Computed values

With DFT-LDA, we obtain for Li2GaAlO4 (C2/m, monoclinic) (remark: doubtful: it includes the strain energy of another functional's geometry) a formation energy per atom of -2.69 eV per atom.
Calculations on SnSi5C6 (P3m1) with r2SCAN meta-GGA (remark: doubtful: it includes the strain energy of another functional's geometry) yield a formation energy per atom of -0.07 eV per atom.